Simulation summary

| crystal | symmetry | method | remark | magnetic moment per atom [Bohr magnetons per atom] |
|---|---|---|---|---|
| Cu<sub>3</sub>Au<sub>4</sub>Ga | #51 | DFT (r2SCAN) | - | 0.00 |
| AuHf<sub>8</sub>Zr<sub>7</sub>O<sub>32</sub> | #1 | PBE0 | the magnetic order is undecided | 0.02 |
| CaPd<sub>3</sub>Cu<sub>2</sub> | #191 | DFT (r2SCAN) | - | 0.00 |
| SrB<sub>2</sub>S<sub>4</sub> | #14 | hybrid DFT (HSE06) | - | 0.00 |
| Na<sub>2</sub>Mo<sub>3</sub>Te<sub>3</sub>O<sub>16</sub> | #5 | DFT (r2SCAN) | - | 0.00 |
| KAg | #166 | r2SCAN+rVV10 | - | 0.00 |
| hexagonal Laves phase MgCo<sub>2</sub> | - | DFT (r2SCAN) | - | 1.07 |
| SbSe2 | R-3m | r2SCAN+D4 | - | 0.00 |
| RaBe(AsO4)F | Cc | r2SCAN+rVV10 | - | 0.00 |
| La<sub>3</sub>B<sub>2</sub>N<sub>3</sub> | #10 | DFT (r2SCAN) | - | 0.00 |
| NiGe(BO<sub>3</sub>)<sub>2</sub> | #148 | hybrid DFT (HSE06) | the magnetic order is undecided | 0.20 |
| Mg<sub>7</sub>GaV<sub>8</sub>O<sub>16</sub> | #2 | hybrid DFT (HSE06) | - | 0.03 |